Calculations on the reaction O-Zr(NEtMe)3* + O3 → O-Zr(NEtMe)2(NMeCHMe-OOOH)* (oxidant's insertion; following O-H* + Zr(NEtMe)4 → O-Zr(NEtMe)3* + HNEtMe; the grafted Zr is bonded to one O and one OH of the surface) on α-cristobalite SiO$_2$(101) with single silanols (one OH per surface Si) at 4.9 per nm² (surface supercell of 1.63 nm²) with transition-state theory on r²SCAN+rVV10 (remark: not checked against measurements; a higher saddle may lie on the way; a spin crossing wasn't calculated; an electron probably moves on adsorption; its electronic state is in doubt; one determinant describes ozone poorly; the surface has already gained unpaired spins) yield a log k (base 10, s⁻¹) referenced to the adsorbed state, T = 100 °C of 6.4, a log k (base 10, s⁻¹) referenced to the adsorbed state, T = 200 °C of 7.8, a log k (base 10, s⁻¹) referenced to the adsorbed state, T = 300 °C of 8.7 and a log k (base 10, s⁻¹) referenced to the adsorbed state, T = 400 °C of 9.4.